Computed values

crystal  symmetry  case  method  remark  binding energy (energy cost of separating the pair) for (Zr_Hf–F_i) (q = +1) from Zr_Hf (q = 0) + F_i (q = +1) [eV]
monoclinic HfO2  P21/c  Zr on Hf's site next to interstitial F  HSE  Zr_Hf–F_i(+1) can rearrange into a lower defect; Zr_Hf–F_i can rearrange into a lower defect; F_i(+1) can rearrange into a lower defect; F_i can rearrange into a lower defect  0.03